Computed values

formula & case & theory & remark & ⁶³Cu anisotropic HFCC T with A∥ = A$_{iso}$ + 2T [MHz] \\
\hline
α-quartz SiO$_{2}$ & copper at the silicon position, charge -2, spin 1/2, about C2 symmetry, nucleus: Cu with 4 O at 1.87 to 1.93 Å, part of the defect and with the most spin & DD-PBE0 on HSE06 geometries & transition-metal guests' couplings missed their lab check; the orbital term is left out, and may be large & -307 \\